DFT results

Formula	Symmetry	Case	Method	Average nearest-neighbour interatomic distance [Å]	Height difference between the highest and lowest nuclei in the film [Å]	Minimum atomic pair distance r_min [Å]
CoNiAs2	P-3m1	(11-20) surface, 5.4 Å film	PBE	2.307	3.681	2.260